DFT results

r2SCAN gives Rb2GeCl4 [C2/m] (remark: doubtful) a mean electron effective mass of 0.79 electron masses.